Q: What does PBEsol give for a neutral S vacancy (V(S)) (next to 1 Cd and 3 Zn) in Cd3ZnS2Se2 in P3m1 (32-atom cell, μ_i = μ_i(pure element))?
A: The defect formation energy is 2.9 eV.

Task: estimate the MS2 result for CoAgCuPd in P3m1.
Answer: electronic DOS in a window of about ±0.4 eV centered on the Fermi energy 0.494 states/eV per atom, spin polarisation in the vicinity of the Fermi level -38.12 % and largest local spin magnetic moment μ_spin 1.981 Bohr magnetons

Q: What does PBEsol give for a neutral Ge vacancy (V(Ge)) (site 5 of 7) in Ge7C in P3m1 (calculated in a cell of 32 atoms)?
A: The average nearest-neighbor outward relaxation at the defect site is -0.471 Å and the maximum atomic displacement in the host lattice is 0.553 Å.

Task: estimate the PBEsol+D3 result for MgZn5O6 in P31m (remark: doubtful: it includes the strain energy of another functional's geometry).
Answer: formation energy -1.8 eV atom⁻¹

Task: estimate the MACE-MPA-0+D3(BJ) (machine-learned potential) result for a sheet of Sb4Se3S3.
Answer: mixing energy relative to isostructural Sb2S3 and Sb2Se3 sheets 4.986 meV per atom

Task: estimate the PBE0@PBE result for the (11-20) surface of Al2PAs in R3m (11.8 Å film).
Answer: electron affinity (EA) 3.9 eV

Q: What does PBEsol give for Pb at the Al position (Pb(Al)) (site 1 of 3) in LiCu3Al4O8 in C2 (substituted fraction x = 1/8) (remark: doubtful)?
A: The energy of substitution is 5.3 eV.

Q: What does MACE-MPA-0 (machine-learned potential) give for LuScGe2O7 in C2?
A: The G_H is 51.26 GPa, the modulus of elasticity (Hill average) is 137.1 GPa, the highest Γ-point phonon frequency of the simulation cell is 876.2 1/cm, the isotropic Poisson ratio (VRH) is 0.337, the speed of sound (longitudinal, polycrystalline) is 6.183 km s⁻¹ and the S-wave velocity of the polycrystalline material is 3.068 km s⁻¹.